Computed values

Q: What does r2SCAN+rVV10 give for TlPdH2Cl8 (P-1)?
A: The hole mass mh at 5 degrees from [110] is 31 m_e.

Task: estimate the r2SCAN+rVV10 result for Na3PuTi2Te6 (#12).
Answer: calculated VBM-to-CBM gap of the insulating spin channel 1.12 eV

Q: What does r2SCAN+rVV10 give for Eu11Zn6As12 (C2/m)?
A: The mean Bader effective charge QB of Eu is 1.33 e, the mean Bader effective charge QB of Zn is 0.31 e and the mean Bader effective charge QB of As is -1.38 e.

Task: estimate the r2SCAN result for NdIrIn2 (Cmcm).
Answer: V/N 22.8 Å^3/atom

Q: What does r2SCAN give for Y3Pd20Ge6 (#225)?
A: The ε2 at 3 eV excluding the intraband (Drude) term is 12 and the ε2 at 5 eV excluding the intraband (Drude) term is 5.3.

Task: estimate the r2SCAN+rVV10 result for Ti3SbTe3 (P63/m).
Answer: fractional change in magnetic moment per fractional change in volume 0.48 and bulk modulus (K) 46.1 GPa

Task: estimate the r2SCAN result for Mg8RhAg2 (#71).
Answer: number of 4d electrons per rhodium atom in filled states 9.0, band center ε_4d − EF of occupied Rh states -2.04 eV, number of 4d electrons per silver atom in filled states 9.9 and band center ε_4d − EF of occupied Ag states -5.53 eV

Task: estimate the r2SCAN+U result for CsK2Mn3(P2O7)2Cl (#13).
Answer: magnetization M 0.00 μ_B/atom

Task: estimate the r2SCAN with spin–orbit coupling result for fluoro-tremolite Ca2Mg5Si8O22F2.
Answer: r2SCAN band gap with spin-orbit coupling 5.98 eV

Task: estimate the r2SCAN result for MgIn4Sn (#187).
Answer: E_form 0.03 eV/atom

Q: What does r2SCAN give for HfInH (#187)?
A: The volume-normalised absorption cross-section of a small spherical particle in water over 400–700 nm is 13 μm²/μm³ and the volume-normalised absorption cross-section of a small spherical particle in water over 700–1350 nm is 7.5 μm²/μm³.

Q: What does r2SCAN give for AgAu4Al (#65)?
A: The free-carrier plasma frequency is 6.83 eV, the Fermi-surface rms average of vF is 10.5 ×10⁵ m/s, the ρ0 × λ is 11.5 ×10⁻¹⁶ Ω m², the plasma frequency along the direction where it is lowest is 6.57 eV, the max. plasma freq. is 6.98 eV and the resistivity–mean free path product along the best axis is 10.9 ×10⁻¹⁶ Ω m².

Task: estimate the r2SCAN+rVV10 result for C16H19BrN2O (P-1).
Answer: electron effective mass along an axis tilted 5 degrees from [110] 3.3 m_e, electron effective mass along an axis tilted 16 degrees from [1−1−1] 33 m_e and electron effective mass along an axis tilted 21 degrees from [101] 50 m_e

Q: What does r2SCAN give for Sr2Mg2P3 (C2/m)?
A: The elastic tensor component C46 is -0.9 GPa.

Task: estimate the r2SCAN with spin–orbit coupling result for BaZrS3 (#194).
Answer: spin-orbit-induced spin splitting in the valence band 0.00 meV, VB spin-splitting coefficient α 0.00 eV Å, conduction-band spin splitting 0.00 meV and SOC-induced spin-splitting parameter α (conduction band) 0.00 eV Å

Task: estimate the r2SCAN+rVV10 result for Cs3TlIn2I6 (C2/m).
Answer: E_form -1.13 eV/atom

Q: What does HSE06 give for Na2Li2PbO4 (#12)?
A: The calculated bandgap is 2.88 eV.

Task: estimate the r2SCAN result for ThTcAl (#62).
Answer: number of 3p electrons per aluminum atom in filled states 1.9 and band center ε_3p − EF of occupied Al states -2.35 eV

Q: What does r2SCAN+rVV10 give for C12H12Br2CdN2O2 (#2)?
A: The electric field gradient (EFG) Vzz at oxygen nuclei is 15.9 ×10²¹ V/m², the O quadrupolar asymmetry parameter ηQ is 0.66, the O quadrupolar coupling constant CQ (absolute value) is 9.84 MHz, the highest zero-field quadrupole resonance frequency of the O nuclei is 2.75 MHz, the electric field gradient (EFG) Vzz at bromine nuclei is -17.9 ×10²¹ V/m² and the Br quadrupolar asymmetry parameter ηQ is 0.45.

Q: What does r2SCAN+rVV10 give for K2Y2ZrSe6 (#12)?
A: The electron effective mass along b is 0.48 m_e, the electron effective mass at 4° from the normal to the bc plane is 0.75 m_e and the me* at 4° from c is 1.6 m_e.

Task: estimate the r2SCAN+U shifted to the HSE06 gap result for SrCr(PO4)2 (P-1).
Answer: calculated offset of the absorption onset above the band gap 0.05 eV, direct-transition absorption onset at α = 10 × 10⁴ cm⁻¹ 2.52 eV, linear absorption coefficient (direct transitions, 589 nm) 5.1 per μm and ideal solar conversion efficiency of a 0.5 micron thick PV cell without phonon-assisted absorption 25.7 %

Q: What does r2SCAN give for Fe2PdPt (#65)?
A: The magnetization is 1.50 T and the spin polarization P at the Fermi energy is -61 %.

Task: estimate the r2SCAN+rVV10 result for C14H11N3O4 (#4).
Answer: ΔE(VB1–VB2) 0.00 eV

Q: What does r2SCAN give for Mn3As2 (#12)?
A: The mean Bader effective charge QB of Mn is 0.82 e and the mean Bader effective charge QB of As is -1.23 e.